Formula & System & Theory & Remark & net growth per cycle (GPC) of Mo at 200 °C [atoms/nm²] \\
\hline
thermal ALD of Mo on Mo(110) from Mo(CO)6, then O3 & doses: 10 Pa for 2 s then 100 Pa for 10 s, with 5 s purges & a mean-field microkinetic model on optB88-vdW//rev-vdW-DF2 (worse than guessing on published processes) & this model missed its lab check; the model has no sink for the precursor's carbon, so any that stays limits growth; saturation is unsure, as dense layers rebuild the surface; unlimited, CVD-like growth from an endless supply of gas, with solid MoO2 favoured & 580 \\